1. near-interface Si vacancy in Si3N4/Si(001), 1.1 Å into the Si from interface 2, at a site bonded to 2 N + 2 Si, Fermi level at the VBM of Si, against Si: DFT (r2SCAN) (remark: one site in one model; includes a wider rearrangement of the stack; not converged with the cell's size; not checked against measurements) E_form(q = +1) 3.44 eV